Simulation summary

Formula & Symmetry & System & Method & Remark & Result & experiment \\
\hline
tetragonal Ca4AsSeSCl & I-4m2 & ε_[100] = +0.5%, uniaxial & r²SCAN & - & volume 25 Å³ per atom & - \\
AuZn2AlTe4 & I-42m & - & rVV10 & - & volume 31 Å³ per atom & - \\
cubic Cu2As & Fm-3m & keeping the Rh2As lattice & r²SCAN & - & electronic DOS in a window of about ±0.2 eV centered on the Fermi energy 0.393 states/eV per atom; Fermi velocity averaged over the Fermi surface 8.000 10⁵ m/s; orientationally averaged unscreened plasma frequency 6.694 eV; product of resistivity and electron mean free path, averaged over directions 9.176 10⁻¹⁶ Ω m² & - \\
trigonal RbMgInCl6 & P312 & - & r²SCAN & - & D_calc 2.661 g/cm^3; ⟨dNN⟩ 2.602 Å; cell parameter a 6.539 Å; unit-cell edge length c 7.371 Å; mean In-site bond distance (CN = 6) 2.533 Å & - \\
black P & Cmce & ε_[100] = -1.5%, uniaxial & LDA (VWN) & - & calculated E_gap 0.0 eV & unstrained P (black phosphorus, Cmce): band gap 0.3 eV (bulk) \\
orthorhombic NbMoN2 & Pmc2_1 & - & MS1 & - & electronic DOS in a window of about ±0.2 eV centered on the Fermi energy 0.404 states/eV per atom & - \\
tetragonal K2CdTiO4 & I-4 & - & r²SCAN & - & me* 0.69 mₑ & - \\
InGa3AsBi3 & Amm2 & on the lattice of InAl3AsBi3 & MACE-MPA-0 (machine-learned potential) & without LO-TO splitting & highest Γ-point phonon frequency 201 cm^-1 & - \\
trigonal Ga3AsSb2 & P3m1 & - & LDA & - & volume 26 Å³ per atom & - \\
Fe2CrCSn & P4/mmm & -1.5% uniaxial strain along [001] & mBEEF & - & volume 12 Å³ per atom & - \\
hexagonal Ti4AgInN2 & P-6m2 & - & r²SCAN+SOC & doubtful: it includes the strain energy of another functional's geometry & enthalpy of formation -1.1 eV atom⁻¹ & - \\
wurtzite ZnO & P63mc & +3.6% shear strain between [1-100] and [11-20] & r²SCANh & - & calculated E_gap 2.1 eV & unstrained ZnO (P63mc): band gap 3.37 eV (300 K) \\
monoclinic Lu2Si2O7 & C2/m & at a pressure of 4 GPa & r²SCAN & without LO-TO splitting & highest Γ-point phonon frequency 1125 cm^-1 & - \\
orthorhombic LiSrP & Cmcm & - & GGA-PBEsol & - & shear modulus (VRH average) 39.22 GPa; Hill-averaged Young's modulus 92.42 GPa; highest Γ-point phonon frequency of the simulation cell 419.9 cm^-1; Hill-averaged Poisson ratio 0.178; longitudinal wave speed cL in a polycrystal 5.575 km/s; transverse wave speed cT in a polycrystalline solid 3.489 km/s & - \\
tetragonal BaLaZr2O5 & P4/mmm & keeping the BaLaTi2O5 lattice & WC & - & electronic DOS in a window of about ±0.2 eV centered on the Fermi energy 0.202 states/eV per atom & - \\
cubic HfCu3 & Pm-3m & - & r²SCAN & - & D_calc 10.59 g/cm^3; ⟨dNN⟩ 2.735 Å; cell parameter a 3.868 Å; mean Hf-site bond distance (CN = 12) 2.735 Å & - \\
tetragonal Hg2SnSiBi4 & I-4 & - & LDA & - & electronic DOS in a window of about ±0.4 eV centered on the Fermi energy 0.239 states/eV per atom & - \\
tetragonal Cu2GaScTe4 & I-4 & - & HSE & doubtful: it includes the strain energy of another functional's geometry & enthalpy of formation -0.6 eV atom⁻¹ & - \\
wurtzite ZnS & P6_3mc & (10-10) in-plane biaxial strain of -1% & GGA-PBEsol & - & calculated lowest direct bandgap 2.189 eV & unstrained ZnS (2H, P63mc): band gap 3.91 eV (2 K, gap at Gamma) \\
eitelite Na2MgC2O6 & - & - & PET-OMAD-S+D3(BJ) (machine-learned potential) & - & lattice thermal conductivity (κxx + κyy + κzz)/3 at 300 K 3.777 W/(m·K); κph(300 K) perpendicular to the c axis 3.908 W/(m·K); phonon thermal conductivity along the c-axis at 300 K 3.515 W/(m·K); orientation-averaged phonon thermal conductivity at 300 K for isotopically pure material 3.785 W/(m·K) & - \\
rhombohedral Sc3S2 & R-3m & applied [11-20]–[0001] shear of +4.5% & HSE & without LO-TO splitting & highest Γ-point phonon frequency 357 cm^-1 & - \\
Ga2AlSb3 & C222 & - & r²SCAN & - & frequency of the lowest Γ-point optical mode (negative values denote imaginary frequencies) 58.15 cm^-1; lattice thermal conductivity (κxx + κyy + κzz)/3 at 300 K 36.62 W/(m·K); orientation-averaged phonon thermal conductivity at 300 K for isotopically pure material 37.33 W/(m·K) & - \\
Hf2MoPt & Fm-3m & - & GGA-PBEsol & - & electronic DOS in a window of about ±0.2 eV centered on the Fermi energy 0.351 states/eV per atom; Fermi velocity averaged over the Fermi surface 4.491 10⁵ m/s; orientationally averaged unscreened plasma frequency 3.693 eV; product of resistivity and electron mean free path, averaged over directions 18.77 10⁻¹⁶ Ω m² & - \\
monoclinic La2C2N4ClF & Pm & - & r²SCAN & doubtful: two programs disagree under PBEsol & me* 2.50 mₑ & - \\